Task: estimate the the study of adsorption in HSE06+D4 (starting from r²SCAN+rVV10's structures) result for chalcopyrite magnesium germanium arsenide (110).
Answer: H2O adsorption energy (HSE06+D4) -1.39 eV

Task: estimate the the study of adsorption in HSE06+D4 (starting from r²SCAN's structures) result for Sr2ErBiO6 (001) in P21/c.
Answer: H2O adsorption energy (HSE06+D4) -1.57 eV, NH3 adsorption energy (HSE06+D4) -1.32 eV and HSE06-D4 relative adsorption energy ΔΔE_ads(H2O − NH3) -0.25 eV

Task: estimate the the study of adsorption in HSE06+D4 (starting from r²SCAN's structures) result for cobalt dititanate (023) in Cmcm.
Answer: H2O adsorption energy (HSE06+D4) -0.71 eV, NH3 adsorption energy (HSE06+D4) -1.01 eV and HSE06-D4 relative adsorption energy ΔΔE_ads(H2O − NH3) 0.30 eV

Task: estimate the the study of adsorption in HSE06+D4 (starting from r²SCAN's structures) result for stannite CuZn2GaSe4 (102) (slab: large).
Answer: H2O adsorption energy (HSE06+D4) -0.96 eV

Q: What does the study of adsorption in HSE06+D4 (starting from r²SCAN's structures) give for Ru2B3 (10-10) in P63/mmc (slab: large)?
A: The H2O adsorption energy (HSE06+D4) is -0.84 eV, the NH3 adsorption energy (HSE06+D4) is -1.71 eV and the HSE06-D4 relative adsorption energy ΔΔE_ads(H2O − NH3) is 0.875 eV.

Task: estimate the the study of adsorption in HSE06+D4 (starting from r²SCAN's structures) result for scheelite-type zirconium germanate (001) (slab: large).
Answer: H2O adsorption energy (HSE06+D4) -1.00 eV, NH3 adsorption energy (HSE06+D4) -1.13 eV and HSE06-D4 relative adsorption energy ΔΔE_ads(H2O − NH3) 0.13 eV

Task: estimate the the study of adsorption in HSE06+D4 (starting from r²SCAN's structures) result for the (121) surface of YVO3 in Pnma.
Answer: H2O adsorption energy (HSE06+D4) -1.27 eV, NH3 adsorption energy (HSE06+D4) -1.45 eV and HSE06-D4 relative adsorption energy ΔΔE_ads(H2O − NH3) 0.19 eV

Q: What does the study of adsorption in HSE06+D4 (starting from r²SCAN's structures) give for RbCu2Sb2 (100) in C2/m (slab: large)?
A: The H2O adsorption energy (HSE06+D4) is -0.65 eV, the NH3 adsorption energy (HSE06+D4) is -0.52 eV and the HSE06-D4 relative adsorption energy ΔΔE_ads(H2O − NH3) is -0.126 eV.